Computed values

RhCuAl₂(110) slab in P4/mmm, #123, film thickness 6.3 Å by DFT-PBEsol => mean nearest-neighbor separation 2.541 Å, vertical distance between the film's topmost and bottommost nuclei 4.359 Å, separation of the closest pair of atoms 2.494 Å
ordered MgSn₀.₅Si₀.₅N₂ in Pc, #7 by HSE06@PBE => calculated E_g 3.59 eV